Simulation summary

When C8H10 (space group P21/c) (at 4 GPa) is calculated with SCC-DFTB+LJ (tight binding), the calculated smallest valence-to-conduction band gap at the same k-point is 4.922 eV.